formula	symmetry	system	theory	remark	result
a-SiO2 (4.1 OH/nm²)	-	reaction O-H* + HfCp(NMe2)3 → O-Hf(C5H5)(NMe2)2* + HNMe2 (HfCp(NMe2)3 = (cyclopentadienyl)tris(dimethylamido)hafnium), A = 1.45 nm², P = 10 Pa	transition-state theory on r2SCAN+rVV10	this method missed its lab check on sticking probabilities; one patch of a glass that a learned potential made; the slab has a lower form	common logarithm of the rate coefficient for the reverse process (per second) at 250 °C 8.7; lg of the reactive collision probability at the surface at 250 °C 0.0
amorphous InGaZnO4 (cooled at 3 K/ps)	-	Ga atom (bonded to 4 O; 2.80 Å from the defect) at interstitial H (charge -1; as H on metal; nearest metals Zn at 1.6 Å, Zn at 1.8 Å, Ga at 2.8 Å, Ga at 3.0 Å and In at 3.1 Å)	LAK on r2SCAN geometries	such values missed their lab check; a learned potential made the glass; usually not the lowest form at this charge	NQCC C_Q for Ga-71 27.0 MHz
the reaction MoO2I2* + Si* → MoO2I* + SiI* on Mo(321)	-	-	optB88-vdW//rev-vdW-DF2	the same calculation in rev-vdW-DF2 missed its lab check; no saddle, and the path may rise further; the top lies below the separated reactants or products	barrier along the proposed path, relative to the separately adsorbed reactants 1.40 eV
bare ruthenium(0001)	-	tricarbonyl(trimethylenemethane)ruthenium adsorbed on a full inhibitor layer of N,N-dimethylaniline (bound by PhNMe2 → C8H10N* + ½ H2; 1.9 per nm²), A = 1.57 nm² per cell	r2SCAN+rVV10	-	closest O···H contact, O of the molecule to H of an inhibitor 2.50 Å; z(Ru, precursor) − z(top heavy atom, undisturbed layer) 2.6 Å; sum of the Bader net atomic charges over the adsorbed molecule -0.03 e
monoclinic HfO2	P21/c	W on Hf's site next to interstitial H, charge -1, C1 symmetry, local vibrational mode: the highest of 2, mainly a stretch of W-H	RPBE at r2SCAN's lattice	-	harmonic frequency 2092 cm^-1
a-Al2O3 (7.2 OH/nm²)	-	reaction O-H* + MoCl5 → O-MoCl4* + HCl at a full inhibitor layer of pyrrole (bound by pyrrole + OH* → C4H4N* + H2O; 2.7 per nm²), less one molecule per cell,, A = 1.11 nm², P = 10 Pa	transition-state theory on r2SCAN+rVV10	not checked against measurements; an unconfirmed saddle; one patch of a glass that a learned potential made; the separated products may be too high; the slab has a lower form; with estimated vibrations	log10 of the net turnover frequency in s⁻¹ at 250 °C, neglecting competing reactions 4.1; log10 of the net turnover frequency in s⁻¹ at 400 °C, neglecting competing reactions 4.1; log10 of the net turnover frequency in s⁻¹ at 550 °C, neglecting competing reactions 4.0
H-passivated Si(001)-(2×1)	-	reaction Si2H6(g) + H* → SiH3* + SiH4(g) (exchange with a surface group; the molecule's Si atom gives one of its own H atoms to the leaving group, and takes the surface's) at a surface Si atom, A = 2.36 nm² per surface cell	transition-state theory on rev-vdW-DF2//r2SCAN+rVV10	not checked against measurements	log10 of the rate coefficient in s⁻¹ for crossing the barrier out of the adsorbed state at 800 °C 4.5
surface reaction Al(CH3)2ClF_ads → Al(CH3)2F_ads + Cl_ads on IrAl(110), Al/Ir termination	-	-	r2SCAN+rVV10//rev-vdW-DF2	this method puts whole depositions too far uphill	ΔE_rxn (species adsorbed separately) -0.35 eV
N diffusion toward the bulk at the Ir(111) surface	-	N coverage 1.7 × 10¹⁴ cm⁻², on-surface → subsurface (to 2.15 Å depth), lowest-energy site for each	RPBE on rescaled rev-vdW-DF2 geometries	-	overall activation energy (no ZPE) 2.07 eV